DFT results

intermetallic PtCu4Al2 [R3m] by revTPSS (remark: doubtful: the cell isn't fully relaxed) -> D(E) averaged from about 0.4 eV below to about 0.4 eV above EF 0.340 states/eV per atom
MoFeB (molybdenum iron boride) [P-62m] by PBEsol -> D(E) averaged from about 0.4 eV below to about 0.4 eV above EF 0.637 states/eV per atom, near-EF spin polarization 10.39 %, maximum atom-resolved spin moment 1.124 Bohr magnetons
Mg6SnPbO2 (magnesium tin lead oxide) [I4/mmm], point defect B(O), substituted fraction x = 1/6 by PBE -> D(E) averaged from about 0.4 eV below to about 0.4 eV above EF 0.281 states/eV per atom
ordered Zr0.5Ti0.5N [C2/m], point defect V(Ti)^0 (site 2 of 2), supercell size: 24 atoms by PBE -> D(E) averaged from about 0.4 eV below to about 0.4 eV above EF 0.335 states/eV per atom
CHf3La2N4 [R-3m], point defect O(N) (site 2 of 2), dopant: O, 25% by r2SCAN -> D(E) averaged from about 0.4 eV below to about 0.4 eV above EF 0.243 states/eV per atom
MoVS4 (molybdenum vanadium sulfide) [P-6m2], point defect Sb(V), substituted fraction x = 1/4 by rev-vdW-DF2 -> D(E) averaged from about 0.4 eV below to about 0.4 eV above EF 0.381 states/eV per atom, net μ_spin per cell 0.003 Bohr magnetons, maximum atom-resolved spin moment 0.001 Bohr magnetons
Ta2NbCo8Al [C2/m] by r2SCAN -> D(E) averaged from about 0.4 eV below to about 0.4 eV above EF 0.600 states/eV per atom
TiWO5 (titanium tungsten oxide) [Pmn21] by optB88-vdW -> D(E) averaged from about 0.4 eV below to about 0.4 eV above EF 0.004 states/eV per atom
intermetallic ZrAg [R-3m], point defect V(Zr)^0, supercell size: 32 atoms by r2SCAN -> D(E) averaged from about 0.4 eV below to about 0.4 eV above EF 0.831 states/eV per atom
Sn4SiGe5 [Imm2] by PW91 -> D(E) averaged from about 0.4 eV below to about 0.4 eV above EF 0.106 states/eV per atom
HfTaC2 (hafnium tantalum carbide) [Cm], point defect N(C) (site 1 of 6), dopant: N, 8.33% by r2SCAN+rVV10 -> D(E) averaged from about 0.4 eV below to about 0.4 eV above EF 0.254 states/eV per atom
L12 LuPd3, point defect Lu(Pd)^0, supercell size: 32 atoms by PBEsol (remark: doubtful) -> D(E) averaged from about 0.4 eV below to about 0.4 eV above EF 0.241 states/eV per atom
ScTaN2 (scandium tantalum nitride) [P63/mmc], point defect P(N), substituted fraction x = 1/16 by r2SCAN -> D(E) averaged from about 0.4 eV below to about 0.4 eV above EF 0.044 states/eV per atom
Zr2SSeTe2 [P3m1], Br substituting for Te (site 1 of 2), 1 in 8 by r2SCAN -> D(E) averaged from about 0.4 eV below to about 0.4 eV above EF 0.343 states/eV per atom
Al4NSb3 [P-43m] by rev-vdW-DF2 -> D(E) averaged from about 0.4 eV below to about 0.4 eV above EF 0.367 states/eV per atom
PdAu2Ag2Sb (palladium gold silver antimonide) [P-4m2], point defect Cd(Ag) (next to 4 Au and 4 Pd), dopant: Cd, 25% by PBE -> D(E) averaged from about 0.4 eV below to about 0.4 eV above EF 0.415 states/eV per atom
NbTi3C4 (niobium titanium carbide) [R-3m], point defect P(C) (next to 6 Ti), substituted fraction x = 1/16 by SCAN -> D(E) averaged from about 0.4 eV below to about 0.4 eV above EF 0.245 states/eV per atom
tetragonal WSi2 [I4/mmm], under -1.2% of biaxial strain in the (001) plane by PBEsol -> D(E) averaged from about 0.4 eV below to about 0.4 eV above EF 0.135 states/eV per atom
TiRu3O8 [R-3] by PBEsol -> D(E) averaged from about 0.4 eV below to about 0.4 eV above EF 0.673 states/eV per atom
LiYAgP2 [P2/m], neutral N interstitial, 30-atom cell by vdW-DF-cx -> D(E) averaged from about 0.4 eV below to about 0.4 eV above EF 0.330 states/eV per atom
ordered Si0.5Sn0.5 [Ama2], point defect H(i)^0, supercell size: 48 atoms by PBE -> D(E) averaged from about 0.4 eV below to about 0.4 eV above EF 0.378 states/eV per atom
Ge3Si2C [P3m1], neutral C vacancy, 24-atom cell by rSCAN -> D(E) averaged from about 0.4 eV below to about 0.4 eV above EF 0.138 states/eV per atom
C8GeSi10Sn [P1] by BLYP -> D(E) averaged from about 0.4 eV below to about 0.4 eV above EF 0.079 states/eV per atom
C15 Mo2Zr [Fd-3m], point defect V(Zr)^0, supercell size: 24 atoms by r2SCAN+rVV10 -> D(E) averaged from about 0.4 eV below to about 0.4 eV above EF 0.789 states/eV per atom